Compound & System & Functional & Remark & Shortest adsorbate–surface Ru–O distance (Ru of the adsorbate, O of the surface) [angstrom] & Adsorbate net charge from Bader analysis [e] \\
\hline
a-SiO$_2$ with 4.1 F/nm² & RuO4 adsorbed, 1.45 nm² periodic slab model & r2SCAN+rVV10 & one patch of a glass that a learned potential made; the slab has a lower form & 3.30 & -0.01 \\